First-principles data

When a shorted capacitor of polar (Pca21) Hf0.5Zr0.5O2 (001) between W(110) electrodes (8 cation planes thick, ordered alloy, bcc W strained to fit the film, abrupt single-domain model, polarization counted from cubic fluorite, with 1/2 O removed for each outermost cation at its top interface) is calculated with LDA on r²SCAN+rVV10 geometries (remark: not checked against measurements), the ΦBn(P↑) − ΦBn(P↓), averaged over both interfaces is -0.42 eV and the up-polarity energy with respect to down polarity is 0.17 J m⁻².